Calculated properties

Compound & Case & Theory & Remark & Core-level O 1s binding energy (from the vacuum level of the adsorbate-free surface, calibrated to one measured line) [eV] & Core-level O 1s binding-energy shift (relative to the substrate's own line) [eV] \\
\hline
F-covered anatase TiO2(101) surface with 5.2 nm⁻² terminal and 5.2 nm⁻² bridging F & O atom (bonded to H and C, and to Ti of the surface; donating an H bond to F) of intact adsorbed MeOH, adsorbed at an areal density of 0.86/nm² & HSE06 ΔSCF on r2SCAN+rVV10 geometries & its lab check passed, but had no case like this & 540.01 & 2.47 \\